DFT results

MACE-MPA-0 (machine-learned potential) predicts that orthorhombic TiRu<sub>2</sub>RhAl<sub>2</sub> (Cmmm) ([010] axis strained uniaxially by -1.2%) has a lowest ω<sub>opt</sub>(Γ) (< 0 if imaginary) of 140.8 cm-1.
PET-OMAD-S (machine-learned potential) gives rhombohedral Ga<sub>4</sub>AlBN<sub>6</sub> (R3) (6 GPa) a lowest ω<sub>opt</sub>(Γ) (< 0 if imaginary) of 156.7 cm-1.
PBEsol gives monoclinic CuAgGa<sub>2</sub>Br<sub>8</sub> (C2) (1.5 GPa) a lowest ω<sub>opt</sub>(Γ) (< 0 if imaginary) of 30.99 cm-1, an average high-frequency dielectric constant of 4.309 and a n<sub>avg</sub> (long-wavelength limit, mean over directions) of 2.076.
r2SCAN gives orthorhombic TiGeO<sub>4</sub> (Cmmm) (10 GPa) a lowest ω<sub>opt</sub>(Γ) (< 0 if imaginary) of 124.6 cm-1, a direction-averaged lattice contribution to the thermal conductivity at 300 K of 31.97 W/(m·K) and an isotopically pure lattice thermal conductivity κ<sub>pure</sub> at 300 K, averaged over x, y and z of 32.81 W/(m·K).
HSE06+D3(BJ) predicts that triclinic PCl<sub>2</sub>Br (P1) (with the lattice vectors of AsCl<sub>2</sub>Br) has a lowest ω<sub>opt</sub>(Γ) (< 0 if imaginary) of 45.85 cm-1.
PBEsol predicts that tetragonal Na<sub>2</sub>BaSiSe<sub>4</sub> (I-42m) has a lowest ω<sub>opt</sub>(Γ) (< 0 if imaginary) of 56.33 cm-1, an average high-frequency dielectric constant of 5.117, a n<sub>avg</sub> (long-wavelength limit, mean over directions) of 2.262 and a linear birefringence (e-ray index minus o-ray index) of 0.064.
HISS predicts that B11 TiAg (P4/nmm) ([110] axis strained uniaxially by +1.6%) has a lowest ω<sub>opt</sub>(Γ) (< 0 if imaginary) of 88.30 cm-1.
HSE06 gives α-VIr ([100] axis strained uniaxially by -1.5%) a lowest ω<sub>opt</sub>(Γ) (< 0 if imaginary) of 129.5 cm-1.
PBEsol gives tetragonal InAl<sub>2</sub>P<sub>3</sub> (I-4m2) a lowest ω<sub>opt</sub>(Γ) (< 0 if imaginary) of 84.02 cm-1, a direction-averaged lattice contribution to the thermal conductivity at 300 K of 28.94 W/(m·K), a lattice thermal conductivity perpendicular to the c axis at 300 K of 33.41 W/(m·K) and an isotopically pure lattice thermal conductivity κ<sub>pure</sub> at 300 K, averaged over x, y and z of 29.00 W/(m·K).
PBEsol predicts that hexagonal KC (P-62m) has a lowest ω<sub>opt</sub>(Γ) (< 0 if imaginary) of 48.53 cm-1, an average high-frequency dielectric constant of 2.714, a n<sub>avg</sub> (long-wavelength limit, mean over directions) of 1.647 and a linear birefringence (e-ray index minus o-ray index) of 0.106.
r2SCAN gives NbMoCN (R3m) (at 10 GPa) a lowest ω<sub>opt</sub>(Γ) (< 0 if imaginary) of 173.1 cm-1.
SevenNet-l3i5 (machine-learned potential) gives tetragonal MgCo<sub>2</sub>P<sub>2</sub> (I4/mmm) a lowest ω<sub>opt</sub>(Γ) (< 0 if imaginary) of 138.4 cm-1.